Calculated properties

crystal	symmetry	case	method	result	expt.
L12 TaCo<sub>3</sub>	-	-	r²SCAN	a-axis lattice constant 3.602 angstrom; density ρ 12.71 g/cm³; mean distance to the closest neighbouring atom 2.547 angstrom; d<sub>min</sub>(Ta–first shell) 2.547 angstrom; distance from Ta to its farthest first-shell neighbor 2.547 angstrom	a = 3.647 Å (α, fcc), density = 12.25 g/cm³ (α, Cu3Au type, X-ray density, metastable phase, X-ray diffraction)
Hf<sub>2</sub>ZrNbS<sub>8</sub>	P3m1	at 8 GPa	rev-vdW-DF2	average volume per atom 18.6 Å3/atom	-
CsRhS<sub>2</sub>	R3m	-	r²SCAN	incompressibility 69 GPa	-
AgFeBr<sub>2</sub>I<sub>2</sub>	C2	-	GGA-PBEsol	computed band gap 0.57 eV	-
ordered Hf<sub>0.8</sub>Zr<sub>0.2</sub>S<sub>2</sub>	C2/m	+1.5% shear strain between [010] and [001]	evGW0@r2SCAN	computed band gap 2.01 eV	-
YNiMn	Pmma	-	TM	average DOS within approximately ±0.2 eV of the Fermi level 1.291 states/eV per atom	-
CaVS<sub>3</sub>	Cmc2<sub>1</sub>	-	r²SCAN	net spin moment 0.16 μB per atom	-
Co2S	Cmcm	-	rev-vdW-DF2	density ρ 6.035 g/cm³; mean distance to the closest neighbouring atom 2.167 angstrom; a-axis lattice constant 3.386 angstrom; unit cell dimension b 13.79 angstrom; c-axis lattice parameter 3.534 angstrom; mean bond length between the S site and its 4 nearest neighbours 2.171 angstrom	-